Compound  Space group  Theory  Shortest Ta nearest-neighbour distance [Å]  Longest Ta–X distance (X = first-shell neighbor) [Å]
ZrTa5B6  C2/m, #12  r2SCAN meta-GGA  2.271  2.335